Simulation summary

Formula & Symmetry & Case & Theory & Remark & Result \\
\hline
Sr$_6$Bi$_2$O$_{11}$ & P1 & - & r²SCAN & signs depend on the cell's orientation & Pockels coefficient (r61) -0.18 pm/V; Pockels coefficient (r51) -0.17 pm/V; Pockels coefficient (r12) -0.17 pm/V; Pockels coefficient (r62) 0.16 pm/V; Pockels coefficient (r33) -0.06 pm/V; Pockels coefficient (r52) 0.06 pm/V \\
LaYO$_3$ & Ibca & valence-band holes & r²SCAN + spin-orbit coupling & The holes are so heavy that they may hop rather than move in bands, which the calculation assumes & highest power factor over relaxation time (300 K) 6.8 ×10¹⁰ W/(m K² s); highest power factor over relaxation time (600 K) 9.0 ×10¹⁰ W/(m K² s); highest power factor over relaxation time (900 K) 10 ×10¹⁰ W/(m K² s) \\
ReGaSi & P4/nmm & - & r²SCAN & - & strongest Raman line 448 cm-1; strongest Raman line percent of area 68; strongest Raman line efficiency 4400 ×10⁻⁹ per cm per sr; total Raman efficiency 6600 ×10⁻⁹ per cm per sr; mean electronic permittivity 19.51 \\
β-SnS & Cmcm & holes & HSE06 + spin-orbit coupling & - & highest power factor over relaxation time (with a coefficient of at least 100 microvolt per K, 300 K) 5.3 ×10¹⁰ W/(m K² s) \\